r²SCAN run on Y3Ag2Au [P-3m1] finished: volume = 23.5 Å³ per atom
r²SCAN run on Sn₂PdLa₈ [C2/m, #12] finished: states at the Fermi level = 0.92 per eV per atom
r²SCAN+rVV10 run on C₁₀H₁₆CuIN₄Se₂ [C2/c, #15] finished: field gradient Vzz (Cu) = 7.17 ×10²¹ V/m², field gradient's asymmetry (Cu) = 0.31, quadrupole coupling size (Cu) = 38.1 MHz, highest NQR line (Cu) = 19.4 MHz, field gradient Vzz (Se) = 55.1 ×10²¹ V/m², field gradient's asymmetry (Se) = 0.45
r²SCAN+rVV10 run on C₁₄H₁₆N₂O₃ [P1̄, #2] finished: nearest neighbours (C–H) = 1.08 Å, nearest neighbours (C–O) = 1.22 Å, nearest neighbours (C–N) = 1.32 Å, nearest neighbours (C–C) = 1.37 Å, nearest neighbours (N–N) = 1.37 Å
r²SCAN run on Pt12Sn3Bi [P4/mmm] finished: absorption of a small sphere in water (400 to 700 nm) = 8.9 μm²/μm³, absorption of a small sphere in water (700 to 1350 nm) = 2.1 μm²/μm³
r²SCAN run on Ca2Ti2SnO8 [C2/m] finished: elastic constant (C46) = -9.6 GPa
r²SCAN run on Cu₈CaAs₄ [I4/m, #87] (remark: metallic, and in good metals electrons carry most of the heat) finished: bulk over shear modulus = 3.62, longitudinal sound speed = 4.10 km/s, transverse sound speed = 1.84 km/s, mean sound speed = 2.08 km/s, Debye temperature = 248 K, minimum lattice thermal conductivity = 0.70 W/(m K)
r²SCAN run on AlRu₂Si [P4/mmm, #123] finished: absorption of a small sphere in water (400 to 700 nm) = 11 μm²/μm³, absorption of a small sphere in water (700 to 1350 nm) = 17 μm²/μm³
r²SCAN run on RuTeSe [P2₁/c, #14] finished: elastic constant (C46) = -21.5 GPa
r²SCAN+rVV10 run on PaTl₂K₃Se₆ [C2/m, #12] finished: states at the Fermi level per eV per atom of its element (Tl 6s) = 0.44, states at the Fermi level per eV per atom of its element (Tl 6p) = 0.015, states at the Fermi level per eV per atom of its element (Pa 6d) = 0.28, states at the Fermi level per eV per atom of its element (Pa 5f) = 0.34, states at the Fermi level per eV per atom of its element (Se 4p) = 0.21
r²SCAN+rVV10 run on Nb₃Rb₂Cl₉ [C2/m, #12] finished: energy above hull = 0.0 meV/atom, cohesive energy = 4.25 eV/atom, density = 3.49 g/cm³
r²SCAN run on AuPt₂La₂ [P4/mbm, #127] finished: elastic constant (C11) = 93.4 GPa, elastic constant (C12) = 93.4 GPa, elastic constant (C13) = 74.2 GPa, elastic constant (C33) = 137 GPa, elastic constant (C44) = 27.9 GPa, elastic constant (C66) = 29.1 GPa
r²SCAN run on La5O2NS4 [C2/m] finished: gap slope with pressure = -10.5 meV/GPa, calculated gap slope with log volume = 0.84 eV, calculated least direct gap slope with log volume = 0.96 eV, hydrostatic bulk modulus = 80.5 GPa
HSE run on VTl₃Se₄ [I4̄3m, #217] finished: calculated least direct gap = 2.30 eV, calculated band gap with spin-orbit coupling = 2.22 eV, calculated least direct gap with spin-orbit coupling = 2.22 eV
r²SCAN run on UPdAs2 [P4/nmm] finished: plasma frequency = 3.50 eV, rms Fermi velocity = 4.89 ×10⁵ m/s, resistivity times mean free path = 26.6 ×10⁻¹⁶ Ω m², lowest plasma frequency = 1.00 eV, highest plasma frequency = 4.23 eV, resistivity times mean free path along best axis = 19.1 ×10⁻¹⁶ Ω m²
r²SCAN+U run on UCs₂I₂Br₄ [I4/mmm, #139] finished: magnetic moment = 0.22 μB per atom
r²SCAN+rVV10 run on AlHCl₄ [C2/c, #15] finished: quadrupole coupling size (H) = 0.036 MHz, highest NQR line (H) = 0.028 MHz
r²SCAN run on PdRbH₃ [P6₃/mmc, #194] finished: colour CIELAB (L*) = 69, colour CIELAB (a*) = 0.00, colour CIELAB (b*) = 0.00, colour CIELAB (C*) = 0.00
r²SCAN+rVV10 shifted to the HSE06 gap run on AlCsTe₂ [C2/c, #15] finished: refractive index at long wavelengths = 2.24, electronic permittivity = 5.00, refractive index at 589 nm = 2.37, birefringence at long wavelengths = 0.119, birefringence at 589 nm = 0.136, Abbe number = 12
r²SCAN shifted to the HSE06 gap run on LaAg(SO4)2 [P-3m1] finished: refractive index at 589 nm (across c) = 1.66, refractive index at 589 nm (along c) = 1.67
r²SCAN run on Ag7Se3S [Cm] finished: formation energy = -0.08 eV per atom
r²SCAN+rVV10 run on VCs₆P₄ [P6₃mc, #186] finished: magnetisation = 0.026 T, spin polarisation at Fermi level = -85 %
r²SCAN run on Ca3GeO4Cl2 [Pnma] finished: mean Bader basin volume (Ca) = 12.7 Å³, mean Bader basin volume (Ge) = 8.3 Å³, mean Bader basin volume (O) = 16.4 Å³, mean Bader basin volume (Cl) = 30.0 Å³
r²SCAN + spin-orbit coupling run on NaRbPH [P3m1, #156] finished: valence spin splitting = 0.00 meV, conduction spin splitting = 0.00 meV
r²SCAN run on Sr2RuH6 [Fm-3m] finished: elastic constant (C11) = 109 GPa, elastic constant (C12) = 24.2 GPa, elastic constant (C44) = 30.3 GPa
r²SCAN+rVV10 run on LaSiBi [Cmcm, #63] finished: unscreened plasma energy of free electrons = 3.40 eV, least unscreened plasma energy over polarisations = 2.83 eV, lowest plasmon = 13.65 eV, sunlight absorbed by an opaque piece = 47 %, daylight through a 10 nm film = 28 %, width of hyperbolic range = 0.00 eV
HSE run on cubic Rb₂GeF₆ finished: calculated least direct gap = 8.76 eV, calculated band gap with spin-orbit coupling = 8.75 eV
r²SCAN+U run on FeCO₃ [C2/c, #15] finished: calculated least direct gap = 3.13 eV
r²SCAN run on ordered Sr₀.₈Ca₀.₂H₂ [R3̄m, #166] finished: distance to the next valence band = 0.60 eV
r²SCAN+rVV10 shifted to the HSE06 gap run on PtTeBr₂ [P1̄, #2] finished: refractive index at long wavelengths = 3.29, electronic permittivity = 10.8, refractive index at 589 nm = 4.52, birefringence at long wavelengths = 0.680, birefringence at 589 nm = 1.614, onset of direct absorption at 1 per μm = 1.57 eV
r²SCAN run on PtMg₂SrGe [I4mm, #107] finished: states at the Fermi level per eV per atom of its element (Sr 4d) = 0.43, states at the Fermi level per eV per atom of its element (Pt 5d) = 0.20, states at the Fermi level per eV per atom of its element (Ge 4s) = 0.029, states at the Fermi level per eV per atom of its element (Ge 4p) = 0.68
r²SCAN+rVV10 run on C10H14 [P21/c] finished: calculated least direct gap = 4.11 eV